HgF2 in Fm-3m, -0.8% uniaxial strain along [111]
functional: PBE+D3(BJ)
strain energy E$_s$: 0.082 meV per atom
uniaxial stress (+ tensile, − compressive): -0.179 GPa

tetragonal InN$_2$Sc in No. 123, biaxially strained by -1% in the (001) plane
functional: GGA-PBEsol
strain energy E$_s$: 2.968 meV per atom
mean biaxial stress (tension positive): -3.885 GPa

hcp hafnium, +3% shear, axes [0001] and [11$\bar{2}$0]
functional: PET-OMAD-S (machine-learned potential)
strain energy E$_s$: 2.365 meV per atom
shear stress component: 1.042 GPa

tetragonal Si$_5$Sn in No. 119, biaxially strained by -3% in the (001) plane
functional: r²SCAN
strain energy E$_s$: 20.82 meV per atom
mean biaxial stress (tension positive): -5.190 GPa

wurtzite zinc oxide in No. 186, biaxially strained by -2.4% in the (0001) plane
functional: GGA-PBEsol
strain energy E$_s$: 10.42 meV per atom
mean biaxial stress (tension positive): -5.217 GPa

tetragonal Si$_3$Sn in No. 115, -2.4% [100] uniaxial strain, lateral dimensions fixed
functional: PW91
strain energy E$_s$: 6.317 meV per atom
uniaxial stress (+ tensile, − compressive): -3.592 GPa

2H-silicon, +1.6% uniaxial deformation along [11$\bar{2}$0]
functional: GFN1-xTB (tight binding)
strain energy E$_s$: 2.181 meV per atom
uniaxial stress (+ tensile, − compressive): 1.967 GPa

zinc-blende boron nitride, biaxially strained by -1.5% in the (001) plane
functional: r²SCAN
strain energy E$_s$: 8.063 meV per atom
mean biaxial stress (tension positive): -14.67 GPa

tetragonal GePt$_2$SiTi$_2$ in No. 115, +6.75% shear, axes [001] and [110]
functional: PET-OMAD-S (machine-learned potential)
strain energy E$_s$: 21.00 meV per atom
shear stress component: 5.932 GPa

half-Heusler NiSbSc in No. 216, -1.2% uniaxial deformation along [001]
functional: DFT-LDA
strain energy E$_s$: 1.673 meV per atom
uniaxial stress (+ tensile, − compressive): -2.543 GPa

Pt in Fm-3m, -2.4% uniaxial strain along [110], other dimensions held
functional: GFN1-xTB (tight binding)
strain energy E$_s$: 3.685 meV per atom
uniaxial stress (+ tensile, − compressive): -4.667 GPa

zinc-blende CdS in F-43m, +4.5% biaxial strain in the (001) plane, other dimensions held
functional: GGA-PBEsol
strain energy E$_s$: 34.76 meV per atom
mean biaxial stress (tension positive): 4.811 GPa

rhombohedral boron suboxide in No. 166, (0001) plane strained biaxially by -3%, remaining dimensions unchanged
functional: GGA-PBEsol
strain energy E$_s$: 31.88 meV per atom
mean biaxial stress (tension positive): -24.34 GPa

rhombohedral AlGaO$_3$ in No. 160, biaxially strained by +0.5% in the (0001) plane
functional: rev-vdW-DF2
strain energy E$_s$: 0.358 meV per atom
mean biaxial stress (tension positive): 0.775 GPa

tetragonal MgO$_2$Zn in No. 123, +4.5% shear, axes [001] and [100]
functional: AM05+U
strain energy E$_s$: 7.224 meV per atom
shear stress component: 5.562 GPa

cubic beryllium telluride in No. 216, +1% [111] uniaxial strain, lateral dimensions fixed
functional: GFN1-xTB (tight binding)
strain energy E$_s$: 1.254 meV per atom
uniaxial stress (+ tensile, − compressive): 1.846 GPa

trigonal C$_2$SiTi in No. 156, -1% uniaxial deformation along [1$\bar{1}$00]
functional: r²SCAN
strain energy E$_s$: 1.062 meV per atom
uniaxial stress (+ tensile, − compressive): -2.823 GPa

anatase (titanium dioxide), biaxially strained by +4.5% in the (110) plane
functional: GGA-PBEsol
strain energy E$_s$: 28.90 meV per atom
mean biaxial stress (tension positive): 9.167 GPa

alpha-gallium nitride, biaxially strained by +0.75% in the (0001) plane
functional: GFN1-xTB (tight binding)
strain energy E$_s$: 0.976 meV per atom
mean biaxial stress (tension positive): 1.583 GPa

tetragonal BaO2 in I4/mmm, +2.4% biaxial strain in the (001) plane
functional: GGA-PBE
strain energy E$_s$: 8.509 meV per atom
mean biaxial stress (tension positive): 3.238 GPa

InAl2N3 in I-4m2, -4.5% biaxial strain in the (001) plane
functional: PET-OMat-S (machine-learned potential)
strain energy E$_s$: 37.23 meV per atom
mean biaxial stress (tension positive): -11.43 GPa

tetragonal Mg$_2$O$_3$Zn in No. 139, (001) plane strained biaxially by +2.25%, remaining dimensions unchanged
functional: PET-OMat-S (machine-learned potential)
strain energy E$_s$: 9.946 meV per atom
mean biaxial stress (tension positive): 6.773 GPa

galena (lead sulfide), (111) plane strained biaxially by +3%, remaining dimensions unchanged
functional: r²SCAN
strain energy E$_s$: 17.85 meV per atom
mean biaxial stress (tension positive): 3.429 GPa

antifluorite sodium telluride, +1.6% uniaxial deformation along [110]
functional: rev-vdW-DF2
strain energy E$_s$: 0.526 meV per atom
uniaxial stress (+ tensile, − compressive): 0.481 GPa